We ran HSE06 ΔSCF on r2SCAN geometries on an In atom (neighbours O at 2.08, 2.13, 2.13, 2.15 and 2.35 Å; nearest metal In at 3.19 Å; 2.75 Å from the defect) at an O vacancy (charge +2; the missing O was bonded to 2 In and 2 Zn; nearest metals In at 2.0 Å, Zn at 2.4 Å, In at 2.7 Å, Zn at 2.8 Å and In at 3.4 Å) in amorphous phase of In-Ga-Zn-O with 4:1:1 cation stoichiometry (remark: not checked against measurements; a learned potential made the glass; includes a lasting rearrangement of the glass; without the cell's charged background, about 0.2 eV higher per unit of positive charge) and found that its ΔBE(In 3d) relative to the In mean in the defect-free film is 0.59 eV. We ran r2SCAN ΔSCF on the nearest metal to an H on metal at an O vacancy holding one H (charge +1) in InGaZnO₄ in the amorphous state (remark: not checked against measurements; a learned potential made the glass; without the cell's charged background, about 0.2 eV higher per unit of positive charge; some sites aren't minima in HSE06; some sites include a lasting rearrangement of the glass) and found that its In 3d binding energy minus its mean value in the defect-free film (averaged over 9 In sites) is 0.19 eV, its ΔE_B(In 3d) relative to the In average in the defect-free film (minimum of 9 In sites) is -0.06 eV, its highest In 3d core-level shift among 9 In sites, relative to the mean In 3d binding energy of the defect-free film is 0.66 eV, its average In 3d BE shift for the 4 sites with 4 O and 1 H nearest neighbors (vs. the In mean in the defect-free film) is 0.36 eV, its average In 3d BE shift for the 4 sites with 5 O and 1 H nearest neighbors (vs. the In mean in the defect-free film) is 0.05 eV and its Zn 2p binding energy minus its mean value in the defect-free film (averaged over 17 Zn sites) is 0.35 eV. We ran r2SCAN ΔSCF on an In atom (with a share of the trapped electrons; neighbours O at 2.08, 2.15, 2.26 and 2.31 Å; nearest metal In at 2.87 Å; 2.76 Å from the defect) at interstitial H (charge -1; as a hydroxyl; nearest metals Zn at 2.5 Å, Zn at 2.6 Å, Zn at 2.7 Å, In at 2.8 Å and Zn at 3.0 Å) in amorphous In-Zn oxide (In:Zn = 1:1) (remark: not checked against measurements; a learned potential made the glass; it may ionize in a larger cell; metals trap two of the electrons, and in HSE06 such forms are almost never as stable as charge +1; includes a lasting rearrangement of the glass; without the cell's charged background, about 0.2 eV higher per unit of positive charge) and found that its ΔBE(In 3d) relative to the In mean in the defect-free film is -0.82 eV. When an In atom (with a share of the trapped electrons; neighbours O at 2.10, 2.25, 2.28 and 2.29 Å; nearest metal In at 2.78 Å; 4.9 Å from the defect) at interstitial H (charge -1; as a hydroxyl; nearest metals Zn at 2.5 Å, Ga at 2.5 Å, Zn at 2.5 Å, In at 2.6 Å and In at 2.8 Å) in amorphous phase of In-Ga-Zn-O with 3:1:1 cation stoichiometry is calculated with r2SCAN ΔSCF (remark: not checked against measurements; a learned potential made the glass; it may ionize in a larger cell; metals trap two of the electrons, and in HSE06 such forms are almost never as stable as charge +1; includes a lasting rearrangement of the glass; without the cell's charged background, about 0.2 eV higher per unit of positive charge), the ΔBE(In 3d) relative to the In mean in the defect-free film is -0.24 eV.